Simulation summary

[r2SCAN+rVV10] clean (-111)-oriented monoclinic HfO2 surface, C atom (bonded to 3 H and C) of intact adsorbed BuSH, coverage 0.76 per nm²: bond length C-H = 1.09 Å, bond length C-C = 1.52 Å, height above the adsorbate-free surface's top heavy atom = 3.1 Å